First-principles data

- Ga2VPO8 (space group P-4), 1 + 1 superlattice: GGA-PBEsol ΔH_f -2.19 eV per atom
- MnFe3 (space group P4/mmm, No. 123): r²SCAN (remark: doubtful: it includes the strain energy of another functional's geometry) ΔH_f 0.16 eV per atom
- ordered Ba0.5Sr0.5Cu3Si (space group P-4m2, No. 115), (1,1) superlattice: HSE N(E) within ~0.4 eV of E_F 0.356 states/eV per atom
- ZGP (space group R3m, No. 160): r²SCAN N(E) within ~0.4 eV of E_F 0.108 states/eV per atom
- NiPdAl (space group P4/nbm, No. 125), (2,2) superlattice: HSE ΔH_f -0.50 eV per atom
- Zr3Ta3AlIr (space group R3), 1 + 1 superlattice: MACE-MPA-0 (machine-learned potential) Hill shear modulus 51.52 GPa, E_Hill 138.7 GPa, highest zone-center phonon frequency of the computed cell 185.3 cm-1, Poisson's ratio (Voigt–Reuss–Hill average) 0.346, longitudinal sound speed in the polycrystalline material 4.363 km s⁻¹, shear sound speed (polycrystalline) 2.115 km s⁻¹
- TiFeIrGa (space group F-43m, No. 216): LDA N(E) within ~0.4 eV of E_F 0.362 states/eV per atom
- Nb2V2CrMoAl2 (space group Pm, No. 6), (1,1) superlattice: SevenNet-0 (machine-learned potential) volume per atom 15.2 Å³/atom
- VPt2Ga (space group P63/mmc, No. 194): PET-OMat-S (machine-learned potential) ΔH_f -0.41 eV per atom
- CaMnO2 (space group Pmmn), 4 + 4 superlattice: GGA-PBEsol (remark: not the ground state) volume per atom 12.1 Å³/atom
- InSb2Se, sheet, 2L, θ = 180°, Sb atop Se: rVV10 (remark: doubtful) adhesion energy between the two layers 0.430 J/m^2
- MgCrN2 (space group P63/mmc, No. 194): r²SCAN volume per atom 8.6 Å³/atom
- Ba2AgIrS4 (space group C2/m), 1 + 1 superlattice: HSE12+SOC volume per atom 26.5 Å³/atom
- CoCuPtAl2 (space group Pmm2, No. 25), (1,1) superlattice: EAM (force field) (remark: doubtful: it relaxed to a cell whose proportions differ from the given one's by over 8%) Hill shear modulus 42.26 GPa, E_Hill 113.3 GPa, Poisson's ratio (Voigt–Reuss–Hill average) 0.341, longitudinal sound speed in the polycrystalline material 4.422 km s⁻¹, shear sound speed (polycrystalline) 2.174 km s⁻¹, elastic-constant Debye temperature T_D 303.0 K
- NbSeSH (space group R3m), 2 + 2 superlattice: rVV10 volume per atom 16.4 Å³/atom
- LaAlY2Ag4 (space group P4/nmm, No. 129), (2,2) superlattice: mBEEF N(E) within ~0.4 eV of E_F 0.643 states/eV per atom